Calculated properties

Ir (Fm-3m), Mn-N pair (Mn on Ir's site and interstitial N), 108-site supercell; r²SCAN; Mn–N separation in the most stable configuration found 1.80 Å
clean m-HfO2(-111), Si atom (in C3H9OSi; bonded to O and 3 C) of reacted SiMe3(OH) (split into C3H9OSi (on Hf) and H (on O)), at a coverage of 0.76/nm²; PBEsol ΔSCF on r²SCAN+rVV10 geometries (remark: its lab check passed, but had no case like this; other products may be lower); binding energy E_b of the silicon 2p3/2 level with respect to the vacuum level of the surface without adsorbates (calibrated to one measured line) 105.40 eV
germanium (#194), hexagonal-diamond structure, in tension along [10-10], other stresses relaxed; r²SCAN; spacing of the Ge-Ge neighbours stretched most by the load at 0% strain in tension 2.455 Å; spacing of the Ge-Ge neighbours stretched most by the load at 1% strain in tension 2.467 Å; spacing of the Ge-Ge neighbours stretched most by the load at 2.5% strain in tension 2.488 Å; spacing of the Ge-Ge neighbours stretched most by the load at 5% strain in tension 2.522 Å; spacing of the Ge-Ge neighbours stretched most by the load at 7.5% strain in tension 2.561 Å; spacing of the Ge-Ge neighbours stretched most by the load at 10% strain in tension 2.603 Å
rs-AlN with 12.5 cation% Mg and 12.5 cation% Zr, fully relaxed, single Al36Mg6Zr6N48 SQS; r²SCAN (remark: the same calculation in r2SCAN+rVV10 missed its lab check); E − E_wz 197.3 meV per formula unit
short-circuited IrO2(100)/Pca2_1-Hf0.5Zr0.5O2(001)/IrO2(100) heterostructure with each electrode terminated by its O plane, 8 cation planes thick, ordered alloy, rutile IrO2 strained to fit the film, abrupt single-domain model, polarization counted from cubic fluorite, with 1 O added for each outermost cation at its top interface, polarized toward the top interface; r²SCAN+rVV10 (remark: not checked against measurements; carriers spilled into the film in r2SCAN+rVV10, so barriers and fields reflect a pinned band edge, not the interface); out-of-plane electric field E_film (negative if opposed to the polarization P) 7.8 MV/cm
the aqueous cleavage of the Si-O bond of Si(CH2CH2CF3)(OH)2-OSiH3 (a cluster model of a low-k film or a silane's monolayer) by acid hydrolysis with H3O⁺, 3 further explicit waters, etchant at 1 mol/L, associative path; ωB97M-V/SMD//B3LYP-D4 (remark: this method missed its lab check; probably too high, as the hydronium must stay beside the bond); electronic energy of the reactant complex relative to the isolated reactants -35.8 kJ/mol; electronic energy of the first transition structure (Si–O formation accompanied by 2 H transfers) measured from the reactants at infinite separation 18.3 kJ/mol; electronic energy of the intermediate (IM, adduct) relative to the separated-reactant asymptote 12.9 kJ/mol; ΔE(TS2, Si–O cleavage + H transfer) vs. separated reactants 23.3 kJ/mol; product complex (PC) electronic energy relative to infinitely separated reactants -20.6 kJ/mol
amorphous Ga-Zn oxide (Ga:Zn = 1:1), Zn atom (bonded to 4 O; 2.76 Å from the defect) at an O vacancy holding one H (charge -1; as H on metal; the missing O was bonded to 2 Ga and 2 Zn; nearest metals Ga at 1.7 Å, Zn at 2.1 Å, Ga at 2.3 Å, Zn at 2.4 Å and Zn at 2.8 Å); r²SCAN (remark: such values missed their lab check; a learned potential made the glass; it may ionize in a larger cell; metals trap two of the electrons); nuclear quadrupole coupling constant C_Q of ⁶⁷Zn -14.1 MHz; quadrupolar asymmetry parameter η_Q 0.41
short-circuited TiN(111)/Pca2_1-HfO2(001)/TiN(111) heterostructure with each electrode terminated by its Ti plane, 8 cation planes thick, rock-salt TiN strained to fit the film, abrupt single-domain model, polarization counted from cubic fluorite, with 1/2 O added and 1/2 H added for each outermost cation at its top interface, polarized away from the top interface; r²SCAN+rVV10 (remark: not checked against measurements; includes any change in the interface's reconstruction); energy change from the stoichiometric interface relative to O2 and H2 at 0 K, uncorrected -6.12 eV per OH added
bare (110)-oriented tungsten surface, Zn atom (bonded to 2 C, and to 4 W of the surface) of intact adsorbed ZnEt2, at a coverage of 0.88/nm²; RPBE ΔSCF on r²SCAN+rVV10 geometries (remark: its lab check passed, but had no case like this; its calibration, in a metal, may not carry over; at best metastable, as a reacted form is lower); E_B(Zn 2p3/2) (E_F = 0, calibrated to one experimental line) 1021.17 eV
clean m-ZrO2(-111), C atom (in C2H5; bonded to 3 H and C, and to Zr of the surface) of the adsorbed product of the step ZnEt* → Zn* + Et* (earlier: ZnEt2 dissociates at its bond to Et), at a coverage of 0.75/nm²; r²SCAN ΔSCF on r²SCAN+rVV10 geometries (remark: its lab check passed, but had no case like this; the product may have lower forms); binding energy E_b of the carbon 1s level with respect to the vacuum level of the surface without adsorbates (calibrated to one measured line) 289.52 eV
inward diffusion of F at the Mo/Si-terminated tetragonal MoSi2(110) surface, the most weakly bound atom of an adsorbed layer of 9.3 F atoms/nm² (5 per cell), with the others left on the surface, from its most stable site on the surface to that 2.15 to 4.3 Å deep; r²SCAN+rVV10 on rescaled rev-vdW-DF2 geometries (remark: not checked against measurements; metastable, as a structure with a displaced host atom lies lower; a lower route may have been missed; the saddle leads to a state with another adatom moved; not the effective barrier, as the route passes a lower minimum that would trap the atom); E_TS − E_IS without zero-point energy 4.90 eV
a-Ga-Zn-O (cation ratio Ga:Zn = 1:2), O atom (of a hydroxyl; neighbours Ga at 1.90 Å (which has 4 O), Zn at 2.04 Å (4 O), Zn at 2.26 Å (5 O); H at 1.011 Å; 1.01 Å from the defect) at interstitial H (charge +1; as a hydroxyl; nearest metals Zn at 2.3 Å, Zn at 2.5 Å, Ga at 2.6 Å, Zn at 2.8 Å and Zn at 2.9 Å), convolved with a 1 eV broadening function, energies calibrated on the observed peak of ZnO; r²SCAN with a full core hole (remark: not checked against measurements; a learned potential made the glass); O K-edge XANES peak height (absolute cross section, peak 1 of 2) 0.84 Mb; absolute height of the 2nd of 2 peaks in the oxygen K-edge absorption spectrum 1.06 Mb
Ta2N (P-3m1), free-standing 1.15 nm diameter [2-1-10] nanowire, 24 atoms per repeat, as Ta16N8, 300 K, current along the wire; RPBE on rescaled r²SCAN geometries (remark: not checked against measurements); ballistic-limit conductance (chemical potential shift Δμ = -0.2 eV) 5.47 G₀; ballistic-limit conductance (chemical potential shift Δμ = -0.1 eV) 5.95 G₀; ballistic-limit conductance (chemical potential shift Δμ = +0.1 eV) 5.55 G₀; ballistic-limit conductance (chemical potential shift Δμ = +0.2 eV) 6.85 G₀
a-In-Ga-O (cation ratio In:Ga = 3:1), In atom (bonded to 5 O; 2.63 Å from the defect) at an O vacancy with one H 3.6 Å away (charge -1; as H on metal; the missing O was bonded to 3 In and 1 Ga; the metals nearest to the vacant site are Ga at 1.3 Å, In at 1.7 Å, In at 2.6 Å, In at 2.6 Å and In at 3.7 Å); HSE06 on r²SCAN geometries (remark: such values missed their lab check, which had only other elements; a learned potential made the glass; metals trap two of the electrons, and in HSE06 such forms are almost never as stable as charge +1); ¹¹⁵In nuclear quadrupole coupling constant (C_Q) -202 MHz
a-In-Ga-O (cation ratio In:Ga = 1:5), O atom (bonded to 1 In and 3 Ga; to 1 In and 2 Ga without the defect; 3.06 Å from the defect) at an O vacancy (charge +2; the missing O was bonded to 3 Ga; nearest metals Ga at 2.1 Å, Ga at 2.3 Å, Ga at 2.7 Å, Ga at 2.7 Å and Ga at 3.8 Å); r²SCAN (remark: such values missed their lab check; a learned potential made the glass; the sign means little, as η is near 1); nuclear quadrupole coupling constant C_Q of ¹⁷O 2.18 MHz; quadrupolar asymmetry parameter η_Q 0.98
clean InP(110) slab, O atom (in H2O; bonded to 2 H, and to In of the surface; donating an H bond to O) of reacted H2O2 (split into O (on P) and H2O (on In)), at a coverage of 0.68/nm²; r²SCAN ΔSCF on r²SCAN+rVV10 geometries (remark: not checked against measurements; other products may be lower); shift in oxygen 1s binding energy from that of oxygen bonded to hydrogen and oxygen in H2O2 vapor -3.28 eV; initial-state O 1s binding-energy shift referenced to O with H and O neighbors in gas-phase H2O2 -0.60 eV; ΔE_FS(O 1s) relative to O bonded to H and O in gas-phase H2O2 -2.68 eV